Simulation summary

According to PBE0, Ca3Al2O6 (R3) has a magnetic moment per atom of 0.0 μB per atom.
At the r²SCAN level, tetragonal Ag2Pd5Th (I4/mmm) shows a magnetic moment per atom of 0.0 μB per atom.
At the r²SCAN level, τ-Al3Co20B6 shows a magnetic moment per atom of 0.8 μB per atom. Experimentally, Al3Co20B6 (Fm-3m) has a saturation moment per atom of 0.462 μB (tau (Cr23C6 type), per Co atom, extrapolated to 0 K and infinite field).
According to r2SCAN+rVV10, Be2Sn2As3P (C2) has a magnetic moment per atom of 0.0 μB per atom.
According to r2SCAN+rVV10, tetragonal Sc2BC2 (I4/mmm) has a magnetic moment per atom of 0.0 μB per atom.
According to r²SCAN, monoclinic In3ZnNa2 (Cm) has a magnetic moment per atom of 0.0 μB per atom.
At the r²SCAN level, Y3P2Se (P-3m1) shows a magnetic moment per atom of 0.0 μB per atom.
According to r²SCAN, tetragonal Mn2BaGe2 (I4/mmm) has a magnetic moment per atom of 0.0 μB per atom.
According to r²SCAN, Zr4InC3 (P63/mmc) has a magnetic moment per atom of 0.0 μB per atom.
According to r²SCAN, orthorhombic CoYC2 (Amm2) has a magnetic moment per atom of 0.0 μB per atom.
At the r²SCAN level, cubic perovskite CaCsF3 (Pm-3m) shows a magnetic moment per atom of 0.0 μB per atom.
At the HSE06 level, orthorhombic GaNaK2P2 (Ibam) shows a magnetic moment per atom of 0.0 μB per atom.
At the r²SCAN level, tetragonal Ru4KO8 (I4/m) shows a magnetic moment per atom of 0.0 μB per atom.
According to r²SCAN, Ti4Pd15Au (P4/mmm) has a magnetic moment per atom of 0.0 μB per atom.
According to r²SCAN, 2H-AlAgO2 has a magnetic moment per atom of 0.0 μB per atom.
At the r2SCAN+rVV10 level, trigonal TlGaSe2O8 (P321) shows a magnetic moment per atom of 0.0 μB per atom.
At the HSE06 level, orthorhombic CuK2As (Cmcm) shows a magnetic moment per atom of 0.0 μB per atom.
At the r²SCAN level, monoclinic Al7BN8 (Cm) shows a magnetic moment per atom of 0.0 μB per atom.
At the r²SCAN level, KYGeS4 (P21) shows a magnetic moment per atom of 0.0 μB per atom.
At the r²SCAN level, orthorhombic Pt5Nb (Cmmm) shows a magnetic moment per atom of 0.0 μB per atom.
According to PBEsol, hexagonal VTi2ZnN2 (P6_3/mmc) has a magnetic moment per atom of 0.0 μB per atom.
At the r²SCAN level, rhombohedral ordered GeTe0.5Se0.5 (R-3m) shows a magnetic moment per atom of 0.0 μB per atom.
At the r²SCAN level, tetragonal Al2ZnW (I-4m2) shows a magnetic moment per atom of 0.0 μB per atom.
According to r2SCANh, monoclinic NaCrO5As (C2/c) (remark: the magnetic order is undecided) has a magnetic moment per atom of 0.2 μB per atom.